Crystal & Space group & Case & Method & Remark & Result \\
\hline
α-cristobalite SiO2(101) surface with 4.9 single silanol groups per nm² & - & Hf atom (in C6H20Hf2N3O3; bonded to 3 O, and to 2 O of the surface) of the adsorbed product of the step Hf-O-H* + Hf(NMe2)4 → Hf-O-Hf(NMe2)3* + HNMe2 (earlier: HfCl4 binds at O-H and loses Cl as HCl, then H2O replaces the grafted group's Cl with OH, releasing HCl (three times)), surface coverage 0.61 nm⁻² & r2SCAN+rVV10 & the product may have lower forms & min. Hf-O bond distance 1.92 Å; maximum Hf–O bond length 2.03 Å; shortest Hf(adsorbate)–O(surface) bond length 1.96 Å; d_max(Hf–O_surf) 2.29 Å; vertical position with respect to the top non-H surface atom prior to adsorption 1.2 Å \\
amorphous In-Ga-O with In:Ga = 3:1 & - & In atom (bonded to 6 O; 3.66 Å from the defect) at an O vacancy holding one H (charge +1; as H on metal; the missing O was bonded to 2 In and 1 Ga; nearest metals Ga at 1.8 Å, In at 2.6 Å, In at 2.6 Å, Ga at 2.9 Å and In at 3.6 Å) & r2SCAN & such values missed their lab check, which had only other elements; a learned potential made the glass & ¹¹⁵In quadrupolar coupling constant C_Q -96 MHz; asymmetry η_Q of the quadrupole coupling tensor 0.74 \\
individual Cu adatom on Ru(0001) at +3% (tensile) in-plane biaxial strain & - & - & transition-state theory on PBEsol with r2SCAN+rVV10's prefactor & not checked against measurements; only a scale, as the barrier is under 3 kT & jump rate per path along the easiest diffusion direction at 400 °C 1.6e+11 s⁻¹ \\
bare Mo(110) & - & MoCl5 adsorbed on a full inhibitor layer of trimethylamine (bound by NMe3 → C3H8N* + ½ H2; 3.3 per nm²), less one molecule per cell,, 1.54 nm² cell & optB88-vdW//r2SCAN+rVV10 & not checked against measurements & adsorption energy of the intact molecule, negative when bound -5.35 eV \\
zinc-blende SiGe & F-43m & Ta on Si's site, an ordered alloy, in its lowest form at each charge & DD-r2SCAN & not checked against measurements & defect relaxation volume for q = 0 10.9 Å^3; lower bound over defect orientations of the formation energy change per unit tensile biaxial strain in the (001) plane, defect charge 0 -91 meV/%; biaxial strain coefficient of the defect formation energy ((001) plane, tensile positive), highest value over all orientations, charge state 0 -48 meV/%; dE_f/dε for uniaxial stress ∥ [110] (ε > 0 in tension, q = 0, min. over orientations) -44 meV/%; dE_f/dε for uniaxial stress ∥ [110] (ε > 0 in tension, q = 0, max. over orientations) -23 meV/% \\
gas-phase negative ion formation via e⁻ + AlF3(CO) → AlF2(CO) + F⁻ & - & - & PBE0-D3(BJ)//ωB97X-D3(BJ) & not checked against measurements & thermochemical onset at 0 K 3.26 eV \\
Pd segregant at the Ta-terminated Cu(111)/WC-type TaN(0001) coincidence interface & - & area per solute 0.66 nm², supercell with 4:3 surface cells, rotation angle 30°, in-plane strains in TaN of -0.6% and -0.6% & RPBE & not checked against measurements; an idealized interface, with no sites tried inside the TaN & minimum segregation energy over all sites, relative to a substitutional site in bulk Cu (negative if bound) -0.22 eV \\
wurtzite ZnO co-doped with Li (25% of cation sites) and In (25% of cation sites) & - & zero stress, one Zn24Li12In12O48 special quasirandom structure (SQS) & HSE06 & the same calculation in r2SCAN+rVV10 missed its lab check & ion-clamped dielectric constant perpendicular to c 3.64; optical dielectric constant along the c-axis 3.74 \\
tetragonal PbTiO3 & P4mm & interstitial Na & DD-RSH-CAM + a hydrogenic model with r2SCAN's band mass & a lower state may be missing; this method missed its lab check & (1+/0) level relative to the valence band maximum 3.87 eV; (1+/0) level's depth below the conduction band minimum 0.01 eV \\
the aqueous cleavage of the Si-H bond of SiH2F-H by water & - & 3 further explicit waters, in pure water, associative path & PBE0-D3(BJ)/SMD//B3LYP-D4 & this method missed its lab check & ΔG(separated reactants → reactant complex) at 25 °C 20.7 kJ mol⁻¹; relative free energy ΔG of the adduct IM1 at 25 °C (separated reactants taken as zero) 16.8 kJ mol⁻¹; second-intermediate free energy referenced to the free reactants (adduct, 25 °C) 56.8 kJ mol⁻¹; Gibbs energy of the third transition state relative to the separated reactants (Si-H breaks and H transfer, 25 °C) 61.8 kJ/mol; Gibbs energy ΔG of the post-reactive complex relative to the reactants at infinite separation (25 °C) -64.9 kJ mol⁻¹ \\
amorphous 1:2:1 indium-gallium-zinc oxide & - & O atom (neighbours Ga at 1.87 Å (which has 4 O), In at 2.11 Å (5 O), In at 2.22 Å (6 O), In at 2.58 Å (4 O); 2.07 Å from the defect) at an O vacancy (charge 0; the missing O was bonded to 3 In and 1 Ga; nearest metals In at 1.3 Å, Ga at 2.0 Å, In at 2.4 Å, In at 2.5 Å and Zn at 3.1 Å) & r2SCAN & such values missed their lab check; a learned potential made the glass & ¹⁷O quadrupolar coupling constant C_Q 4.51 MHz; asymmetry η_Q of the quadrupole coupling tensor 0.38 \\
cubic carbon & Fd-3m & substitutional zinc dopant (Zn_C) & HSE06 & the host's gap may be too narrow & (1+/0) level relative to the valence band maximum 1.01 eV; (1+/0) level's depth below the conduction band minimum 4.29 eV; (0/1−) level relative to the valence band maximum 1.92 eV; (0/1−) level's depth below the conduction band minimum 3.37 eV; (1−/2−) level relative to the valence band maximum 3.02 eV; (1−/2−) level's depth below the conduction band minimum 2.28 eV \\